Simulation summary

Task: estimate the r²SCAN result for a self-trapped electron polaron in K$_{2}$(OH)Br (P2$_{1}$/m, monoclinic) (remark: no self-trapped carrier was found).
Answer: E$_{trap}$ 0.00 eV

Q: What does HSE06 give for a complex of a phosphorus atom occupying a tellurium lattice site and a cadmium vacancy in sphalerite-type CdTe (remark: the host may rearrange around P_Te–v_Cd(+1); P_Te–v_Cd can rearrange into a lower defect)?
A: The total magnetic moment in charge state +1 is 0 Bohr magnetons.